DFT results

With DFT-PBEsol, we obtain for a neutral missing In atom (next to 3 P and 1 Sb) in trigonal In4P2AsSb (P3m1, No. 156) (periodic cell with 32 atoms) (remark: doubtful: the moment doesn't fit the electron count, so bands are partly filled on this k-mesh) a net spin moment of the cell of 0.667 μB and a largest spin moment on one atom of 0.084 μB. Calculations on a neutral missing P atom (site 3 of 5) in trigonal In7GaP5As3 (P3m1, No. 156) (periodic cell with 48 atoms) with DFT-PBEsol (remark: doubtful) yield a net spin moment of the cell of 0.162 μB and a largest spin moment on one atom of 0.012 μB. With DFT (r2SCAN), we obtain for a neutral missing In atom (site 1 of 7) in rhombohedral In7NAs6 (R3m, No. 160) (periodic cell with 42 atoms) (remark: doubtful) a net spin moment of the cell of 1.035 μB. Calculations on a neutral Ge vacancy (next to 3 Ge and 1 Si) in SnGe5Si8 (Cm) (42-atom cell) with DFT (r2SCAN) (remark: doubtful: the moment doesn't fit the electron count, so bands are partly filled on this k-mesh) yield a net spin moment of the cell of 1.167 μB and a largest spin moment on one atom of 0.256 μB. Calculations on Ni substituting for Sn in Cu2HgSnTe4 (I-42m) (1 in 4) with r2SCAN+rVV10 (remark: doubtful: the moment doesn't fit the electron count, so bands are partly filled on this k-mesh) yield a net spin moment of the cell of 1.739 μB and a largest spin moment on one atom of 0.784 μB. With r2SCAN+rVV10, we obtain for a neutral native Rb interstitial in cubic Cs2RbAlCl6 (cesium rubidium aluminum chloride) (Fm-3m, No. 225) (periodic cell with 30 atoms) a net spin moment of the cell of 1 μB and a largest spin moment on one atom of 0.456 μB. With LDA+U, we obtain for a Mn substitutional on Cu in stannite-type Cu2ZnSnS4 (doped with 25% manganese) (remark: doubtful: the moment doesn't fit the electron count, so bands are partly filled on this k-mesh) a net spin moment of the cell of 4.658 μB and a largest spin moment on one atom of 4.418 μB. Calculations on a N substitutional on C (site 6 of 8) in monoclinic TiSi7C8 (Cm, No. 8) (1 out of 16) with DFT-PBEsol (remark: doubtful: the moment doesn't fit the electron count, so bands are partly filled on this k-mesh) yield a net spin moment of the cell of 0.812 μB and a largest spin moment on one atom of 0.214 μB. Calculations on a Mo substitutional on Mn in tetragonal ZrMnGe2 (zirconium manganese germanide) (P4/nmm, No. 129) (1 out of 8) with DFT (LDA) (remark: doubtful: the result may owe much to the strain of another method's geometry) yield a net spin moment of the cell of 17.29 μB and a largest spin moment on one atom of 3.033 μB. With DFT-PBEsol, we obtain for a neutral missing Ga atom (next to 1 As and 3 Sb) in monoclinic In5Ga2AsSb6 (Cm, No. 8) (periodic cell with 42 atoms) (remark: doubtful: the moment doesn't fit the electron count, so bands are partly filled on this k-mesh) a net spin moment of the cell of 0.848 μB and a largest spin moment on one atom of 0.117 μB. Calculations on a Sn substitutional on P (site 4 of 5) in monoclinic In4Al2NP5 (Pm, No. 6) (1 out of 10) with DFT (LDA) (remark: doubtful) yield a net spin moment of the cell of 0.217 μB and a largest spin moment on one atom of 0.048 μB. Calculations on an In substitutional on Hg in trigonal CsRbCdHgSb2 (P3m1, No. 156) (1 out of 4) with DFT (r2SCAN) (remark: doubtful: the moment doesn't fit the electron count, so bands are partly filled on this k-mesh) yield a net spin moment of the cell of 0.561 μB and a largest spin moment on one atom of 0.103 μB. With DFT (r2SCAN), we obtain for a P substitutional on O in orthorhombic Li2O (lithium oxide) (Pnma, No. 62) (doped with 6.25% phosphorus) a net spin moment of the cell of 1 μB and a largest spin moment on one atom of 0.401 μB. With r2SCAN+rVV10, we obtain for an As substitutional on Se (site 1 of 4) in trigonal W2CrSe4Te2 (P3m1, No. 156) (1 out of 16) (remark: doubtful: the moment doesn't fit the electron count, so bands are partly filled on this k-mesh) a net spin moment of the cell of 10.62 μB and a largest spin moment on one atom of 3.093 μB. With r2SCAN-L, we obtain for a neutral H vacancy (site 1 of 2) in Y2H2BrI3 (P3m1) (32-atom cell) a net spin moment of the cell of 1.006 μB and a largest spin moment on one atom of 0.175 μB. Calculations on a Na substitutional on Sr in monoclinic SrBi2O4 (strontium bismuth oxide) (C2/m, No. 12) (1 out of 4) with rev-vdW-DF2 yield a net spin moment of the cell of 0.999 μB and a largest spin moment on one atom of 0.310 μB. Calculations on a neutral missing Ni atom (site 1 of 2) in rhombohedral LiNi2IO6 (R3, No. 146) (periodic cell with 40 atoms) with DFT-PBEsol (remark: doubtful) yield a net spin moment of the cell of 0.217 μB and a largest spin moment on one atom of 1.371 μB. Calculations on a Ta substitutional on Hf in a sheet of HfSHBr (1 out of 9) with LAK yield a net spin moment of the cell of 1 μB and a largest spin moment on one atom of 0.600 μB. With hybrid DFT (HSE06), we obtain for a neutral missing N atom (next to 6 Zr) in trigonal Zr2VCN2 (P3m1, No. 156) (periodic cell with 24 atoms) (remark: doubtful) a net spin moment of the cell of 0.527 μB and a largest spin moment on one atom of 1.947 μB. With rVV10, we obtain for Te on a lattice site (site 2 of 2) in orthorhombic I (Cmcm, No. 63) (1 out of 32) (remark: doubtful: it relaxed to a cell whose proportions differ from the given one's by over 8%) a net spin moment of the cell of 0.984 μB and a largest spin moment on one atom of 0.316 μB. With DFT (r2SCAN), we obtain for Se substituting for Br in AcOBr (P4/nmm) (12.5% Se) a net spin moment of the cell of 1 μB and a largest spin moment on one atom of 0.651 μB. With DFT-PBEsol, we obtain for a neutral missing Na atom in tetragonal CsRbNa2S2 (cesium rubidium sodium sulfide) (P4mm, No. 99) (periodic cell with 48 atoms) (remark: doubtful) a net spin moment of the cell of 0.500 μB and a largest spin moment on one atom of 0.075 μB. With LDA+U, we obtain for K substituting for Rb in RbUO3 (Pm-3m) (1 in 7) a net spin moment of the cell of 7 μB and a largest spin moment on one atom of 0.854 μB. With BEEF-vdW, we obtain for a Br substitutional on I (next to 3 Mg) in triclinic Mg2VI6 (magnesium vanadium iodide) (P-1, No. 2) (1 out of 24) a net spin moment of the cell of 12 μB and a largest spin moment on one atom of 2.681 μB. With DFT (r2SCAN), we obtain for a neutral missing H atom (site 2 of 2) in tetragonal K4H3F (I4/mmm, No. 139) (periodic cell with 32 atoms) a net spin moment of the cell of 1 μB and a largest spin moment on one atom of 0.017 μB. Calculations on a Te substitutional on Al (site 1 of 2) in monoclinic SrAl4O7 (strontium aluminum oxide) (C2/c, No. 15) (1 out of 8) with DFT (LDA) yield a net spin moment of the cell of 1.001 μB and a largest spin moment on one atom of 0.336 μB. Calculations on Sn substituting for Si in CuSiO3 (Pmma) (25% Sn) with GAM (remark: not the ground state) yield a net spin moment of the cell of 4 μB and a largest spin moment on one atom of 0.588 μB. Calculations on a neutral native Ba interstitial in trigonal BaIrAlO6 (barium iridium aluminum oxide) (P312, No. 149) (periodic cell with 54 atoms) with DFT (r2SCAN) (remark: doubtful) yield a net spin moment of the cell of 13.93 μB and a largest spin moment on one atom of 1.000 μB. Calculations on a P substitutional on O (next to 5 Li and 1 U) in tetragonal Li4UO5 (lithium uranium oxide) (I4/m, No. 87) (1 out of 20) with DFT (r2SCAN) yield a net spin moment of the cell of 1 μB and a largest spin moment on one atom of 0.389 μB. Calculations on Zn substituting for Al in AgAlSe2O8 (C2/m) (1 in 4) with r2SCAN+rVV10 (remark: doubtful) yield a net spin moment of the cell of 0.258 μB and a largest spin moment on one atom of 0.189 μB. Calculations on a Ga substitutional on Nb in cubic Li3NbO4 (lithium niobium oxide) (I-43m, No. 217) (1 out of 4) with DFT (r2SCAN) yield a net spin moment of the cell of 2 μB and a largest spin moment on one atom of 0.572 μB. Calculations on a Lu substitutional on Ba in cubic BaF2 (Fm-3m, No. 225) (1 out of 8) with DFT-PBEsol yield a net spin moment of the cell of 1 μB and a largest spin moment on one atom of 0.024 μB.